First-principles data

[PBEsol (partly with r²SCAN force constants) + T-matrix and Boltzmann transport] 4H-SiC, calcium substituting for silicon (CaSi), 4H, Si(k) site, charge state +1, 3 unpaired electrons, free-carrier scattering neglected, directionally averaged (remark: the same calculation in r2SCAN missed its lab check on dopants that give free carriers; the defect's scattering is probably a little low; leaves out scattering by the defect's spin or reorientation; from a small supercell, whose images affect the defect strongly): phononic thermal conductivity at 300 K with 1 × 10¹⁷ defects per cubic centimeter = 419 W m⁻¹ K⁻¹, lattice thermal conductivity at 300 K for a defect concentration of 1 × 10¹⁸ cm⁻³ = 386 W m⁻¹ K⁻¹, lattice thermal conductivity (LTC) with 1 × 10^19 defects/cm^3 at T = 300 K = 293 W m⁻¹ K⁻¹, lattice thermal conductivity at 300 K for a defect concentration of 1 × 10²⁰ cm⁻³ = 148 W m⁻¹ K⁻¹
[ωB97M-V/C-PCM//B3LYP-D4] oxidation of the Si–H bond in the SiGe cluster model Si(GeH₃)(OH)₂–H by H₂O₂ in aqueous solution, multistep oxidation in 1 M etchant with 3 extra explicit solvent waters (remark: this method missed its lab check; in ωB97M-V/SMD it lies below a neighboring minimum, so is no barrier from that side): Gibbs energy of activation for TS1 measured from the separated reactants (Si-O formation and H transfer, 25 °C) = 69.8 kJ/mol
[RPBE] Ru adatom on Ir(2 ML)/Ru(0001), pseudomorphic (remark: not checked against measurements; functionals disagree on its spin; the added element's arrangement is assumed): hopping diffusion barrier E_hop along the lowest-barrier direction = 0.360 eV
[r2SCAN meta-GGA] zincblende GaAs, boron substituting for gallium next to a gallium monovacancy (BGa–VGa), charge state -3 (remark: such values missed their lab check; one k-point can split like atoms by about 0.3 eV): As 3d binding energy shift relative to defect-free bulk in the initial-state approximation (single atom 1.0 Å from the defect centre) = -1.22 eV, As 3d binding energy shift from the defect-free crystal in the initial-state approximation, for one atom 2.9 Å from the defect centre (lower value of 2 site types at this distance) = -1.27 eV, As 3d BE(defective) − BE(pristine), initial state only, 2-atom mean for the higher-valued of 2 kinds of site at 2.9 Å from the defect centre = -0.42 eV, As 3d binding energy shift relative to defect-free bulk in the initial-state approximation (single atom 3.0 Å from the defect centre) = -1.32 eV, As 3d binding energy shift from the defect-free crystal in the initial-state approximation, for one atom 4.0 Å from the defect centre (lower value of 2 site types at this distance) = -1.31 eV, initial-state ΔE_B(As 3d) w.r.t. perfect crystal (one atom at r = 4.0 Å from defect center, higher-valued of 2 site types at this r) = -0.34 eV
[r²SCAN+rVV10 + transition-state theory with a kT/h prefactor] silicon dangling bond with back bonds to two oxygen atoms and one silicon atom near the interface of SiO₂ with Si₀.₇₅Ge₀.₂₅(110) strained to match the silicon lattice, 1.4 Å into the amorphous SiO2 from interface 1, total charge 0, reaction: Si• + H2 → Si-H + H (remark: one path at one site in one model; the released atom ends up bonded, not free; the same calculation in HSE06 missed its lab check): log10 of the ZPE-corrected forward rate constant in s⁻¹ at 125 °C = 3.5, log10 of the ZPE-corrected forward rate constant in s⁻¹ at 400 °C = 7.6, base-10 logarithm of the reverse rate constant (s⁻¹) including zero-point energy at 125 °C = 4.1, base-10 logarithm of the reverse rate constant (s⁻¹) including zero-point energy at 400 °C = 7.9
[PBE0-D3(BJ) on r²SCAN+rVV10 geometries] phosphosilicate glass (PSG) with P:Si = 1:8 (Si₃₂P₄O₇₄ model), reaction P=O + HF → P(F)-OH of one molecule with one P=O bond, at one 1.45 Å bond chosen for a low-energy saddle point, where the P under attack has 4 O neighbours and the O of the double bond has 1 P (remark: the glass is a bond-switching model): calculated HOMO–LUMO gap at Γ of the initial molecule-free cell = 7.79 eV, calculated Γ-point band gap of the supercell in the pre-reaction complex = 7.98 eV, calculated E_g(Γ) of the product cell = 8.04 eV
[ωB97M-V//ωB97X-D3(BJ)] the gas-phase dissociation Mo(OMe)3⁻ → Mo(OMe)2 + OCH3⁻ (remark: not checked against measurements; a ground state's spin is unsure): 0 K dissociation energy = 2.79 eV
[CCSD(T)//ωB97X-D3(BJ)] Cl⁻ production by DEA to gas-phase VOCl₃ with VOCl₂ as the neutral fragment (remark: not checked against measurements; some of this molecule's thresholds have a large triples correction): 0 K thermochemical limit for the reaction = -0.05 eV
[r2SCAN meta-GGA] additional ruthenium atom in the amorphous Zn₂SiO₄ matrix, charge state 0, averaged over the lowest-energy site in each cell (remark: this method missed its lab check; a learned potential made the glass): d_min(Ru–X), X = any neighbouring atom = 2.06 Å
[r2SCAN meta-GGA] interfacial O in the Rh(111)/N-TiN(111) coincidence interface (N-terminated TiN), lowest-energy interstitial position, area per solute 1.00 nm², commensurate at 16:13 surface cells, twist angle of 13.9°, in-plane strains of -0.4% and -0.4% in TiN (remark: not checked against measurements; an idealized interface, with no sites tried inside the TiN): solute segregation energy, referenced to an interstitial site in bulk Rh (negative values favour segregation) = -0.22 eV
[ωB97M-V//ωB97X-D3(BJ)] gaseous MoF, name: molybdenum monofluoride (remark: not checked against measurements): IE_v = 7.91 eV, adiabatic ionization potential = 7.86 eV, electron affinity (vertical) = 0.87 eV
[harmonic transition-state theory on optB88-vdW//rev-vdW-DF2] reaction iPr-amd* → CH3CH(CH2)NC(CH3)NCH(CH3)CH3* + H* on Al/Ni-terminated NiAl(110), iPr-amd: N,N'-diisopropylacetamidinate (remark: the same calculation in rev-vdW-DF2 missed its lab check on barriers): decadic logarithm of the forward rate coefficient in s⁻¹ at 200 °C = -0.2, decadic logarithm of the forward rate coefficient in s⁻¹ at 300 °C = 2.0, decadic logarithm of the forward rate coefficient in s⁻¹ at 400 °C = 3.6, log₁₀(k_−1/s⁻¹), reverse step, per site with θ = 1 for each reacting adsorbate, T = 300 °C = 5.8
[r2SCAN meta-GGA] body-centered cubic Nb, migration of the Re_Nb–V_Nb pair, path: the lowest for long-range travel (remark: the same calculation in PBEsol missed its lab check): migration volume (positive if pressure raises the barrier) = -0.2 Å^3, minimum ∂E_m/∂ε_biax over orientations, (110) plane, tensile strain positive = -50 meV/%, rate of change of the diffusion barrier with equibiaxial tensile strain in the (110) plane, highest value over orientations = 52 meV/%, slope of the hopping barrier versus tensile strain for uniaxial loading along [100] = 1 meV/%
[PBE0-D3(BJ)//ωB97X-D3(BJ)] the gas-phase dissociative ionization e⁻ + SnFI3 → SnI3⁺ + F + 2 e⁻ (remark: not checked against measurements): 0 K thermochemical limit for the reaction = 11.98 eV
[rev-vdW-DF2] CH₃C(O)₂CHC(CH₃)O* fragmentation step giving CH₃C(CH)O* + CH₃C(O)O* on an Ir(111) slab (remark: this method missed its lab check): activation energy (E_a) relative to the adsorbed reactant state = 0.16 eV
[r²SCAN-D4//ωB97X-D3(BJ)] dipolar dissociation (DD) channel e⁻ + CaBr₂ → Br⁻ + [CaBr]⁺ + e⁻ (gas phase) (remark: not checked against measurements): 0 K thermochemical limit for the reaction = 6.98 eV
[HSE06 on r²SCAN geometries] amorphous oxide with a metal composition of In:Ga:Zn = 1:1:2, Zn atom (bonded to 3 O and 2 H; to 4 O without the defect; 1.91 Å from the defect) at an O vacancy holding two H (charge 0; as two H on metals; the missing O was bonded to 1 In, 1 Ga and 2 Zn; nearest metals In at 1.9 Å, Zn at 2.4 Å, Zn at 2.4 Å, Ga at 2.7 Å and Zn at 3.4 Å) (remark: such values missed their lab check; a learned potential made the glass; includes a lasting rearrangement of the glass): ⁶⁷Zn NQCC (C_Q) = -29.5 MHz
[r²SCAN+rVV10] clean Si(111)-2×2 with adatoms, neutral P atom on Si's site, 1.54 nm² cell: mean length of the P atom's bonds to the host (in an adatom's place) = 2.47 Å, mean length of the P atom's bonds to the host (in the top atomic layer (a site that bears an adatom)) = 2.41 Å, mean length of the P atom's bonds to the host (in the top atomic layer (a threefold site)) = 2.29 Å, average bond length between P in the second atomic layer and its host neighbors = 2.37 Å, mean distance from P in the third atomic layer to its bonded host neighbours = 2.30 Å, average P–host bond length for P in the sixth atomic layer = 2.33 Å
[RPBE-D3//r²SCAN+rVV10] pyrrole adsorbed on bare monoclinic WO3(001), 0.92 intact molecules per nm²: E_slab+ads − E_slab − E_ads,free = -0.83 eV
[HSE06 on r²SCAN geometries] amorphous Ga₂O₃, O atom (bonded to 3 Ga at 1.84 to 1.91 Å) (the lower in coupling of 2 such), quenched, defect-free, sample ID 1 (remark: such values missed their lab check; a learned potential made the glass): C_Q(¹⁷O) = 4.78 MHz
[harmonic transition-state theory on optB88-vdW//rev-vdW-DF2] surface reaction ScCl₂* + H* ⟶ ScCl* + HCl* on the Al/Sc-terminated Al₃Sc(111) slab (remark: the same calculation in rev-vdW-DF2 missed its lab check on barriers; only an estimate, as no saddle converged): log10 k_fwd (s⁻¹ per site, unit coverages) at 200 °C = -16.4, log10 k_fwd (s⁻¹ per site, unit coverages) at 300 °C = -10.9, log10 k_fwd (s⁻¹ per site, unit coverages) at 400 °C = -7.1, log₁₀(k_−1/s⁻¹), reverse step, per site with θ = 1 for each reacting adsorbate, T = 300 °C = 11.5
[PBE0-D3(BJ)//ωB97X-D3(BJ)] vapor-phase ligand metathesis of HfCl₄ with SiH(CH₃)₃ giving HfHCl₃ and SiCl(CH₃)₃ (remark: not checked against measurements): reaction enthalpy ΔH_r (298 K) = 84.5 kJ/mol
[r²SCAN+rVV10 with PBEsol's Born charges and ε∞] anatase TiO₂/ZrO₂ (100) superlattice, 1 and 1 cation planes in turn, stress-free, space group P21/m, the ideal anatase cell's axes, single domain at 0 K and fixed strain (remark: this method missed its lab check): relative permittivity perpendicular to the layers, evaluated between ±1 MV/cm = 21.9, induced polarization P_ind (1 MV/cm, E ⊥ layers) = 1.85 μC/cm², dielectric energy density under a field of 1 MV/cm applied normal to the layers = 0.93 J/cm³
[transition-state theory on rev-vdW-DF2//r²SCAN+rVV10] bare W(110), reaction HfCp(OMe)3 → C8H13HfO3* + H* (by C-H scission; HfCp(OMe)3 = (cyclopentadienyl)trimethoxohafnium) at a full inhibitor layer of (dimethylamino)trimethylsilane (bound by SiMe3(NMe2) → SiC5H14N* + ½ H2; 2.0 per nm²), less one molecule per cell,, 1.48 nm² cell, gas at 10 Pa (remark: not checked against measurements; other bonds change too; with estimated vibrations): base-10 logarithm of the reverse rate coefficient in s⁻¹ at 250 °C = -7.8